{"formula": "AsMe3 adsorbed on α-cristobalite SiO2(101) with 4.9 single silanols per nm²", "case": "0.61 intact molecules per nm²", "xc": "r²SCAN+rVV10", "nearest nonbonded approach of adsorbate As to surface H [Å]": 2.33, "maximum adsorption-induced As–C bond length change [Å]": -0.013}
{"formula": "AsH2(tBu) adsorbed on hydroxylated α-Al2O3(0001), with 15.3 bridging OH per nm²", "case": "coverage 0.73 per nm², intact", "xc": "r²SCAN+rVV10", "nearest nonbonded approach of adsorbate As to surface H [Å]": 2.76}